DFT results

| Compound | System | Functional | Remark | Result |
|---|---|---|---|---|
| free-standing (110) slab of monoclinic (P21/c) ZrO2 with 8 cation layers | surface loading of 1 H2O for every 39 Å² of each face | PBEsol on r2SCAN+rVV10 geometries | not checked against measurements | energy relative to the bulk monoclinic (P21/c) phase and free H2O at 0 K 197.0 meV per cation |
| free-standing (-111) slab of monoclinic (P21/c) HfO2 with 5 cation layers | surface loading of 1 H2O for every 44 Å² of each face | r2SCAN+rVV10 | not checked against measurements | energy relative to the bulk monoclinic (P21/c) phase and free H2O at 0 K 237.3 meV per cation |
| unsupported 2-cation-layer Hf0.5Zr0.5O2 (101) slab cleaved from the tetragonal P42/nmc phase | Miller indices referred to a 3.6 × 3.6 × 5.2 Å cell, alternating Hf and Zr planes, 4 H2O adsorbed per 45 Å² cell on each surface | one-shot HSE06 on r2SCAN+rVV10 orbitals and geometries | not checked against measurements | energy relative to the bulk monoclinic (P21/c) phase and free H2O at 0 K -23.9 meV per cation; energy of the crystal that it was cut from relative to the bulk monoclinic (P21/c) phase 125.9 meV per cation |